Calculated properties

At the DFT-HSE06 level, a bismuth dopant on a niobium site (Bi<sub>Nb</sub>) (site 2 of 2) in monoclinic Nb<sub>6</sub>C<sub>5</sub> (1 in 18) shows a density of electronic states g(E) within roughly 0.4 eV on either side of the Fermi level of 0.261 states/eV per atom.
At the DFT-r2SCAN level, a silver dopant on a mercury site (Ag<sub>Hg</sub>) (next to 2 Se and 2 Te) in CdHg<sub>2</sub>SeTe<sub>2</sub> (space group C2) (1 in 10) (remark: doubtful) shows a total spin magnetic moment of the cell of 0.232 μ_B and a largest local spin magnetic moment μ<sub>spin</sub> of 0.021 μ_B.
At the DFT-HSE06 level, GdPdTl (space group P-62m) shows a net magnetization of 2.48 μB per atom.
According to DFT-HSE06, Bi<sub>3</sub>Sb<sub>2</sub>Se (space group C2/m) has a density of electronic states g(E) within roughly 0.4 eV on either side of the Fermi level of 0.425 states/eV per atom.